Computed values

MgNb₆O₁₆ [P1] by hybrid DFT (HSE06) => calculated energy band gap 4.10 eV
Zn₂Ge₂AsP₃(2 0 1) slab [C2] by DFT (r2SCAN) => surface energy per unit area 0.89 J/m^2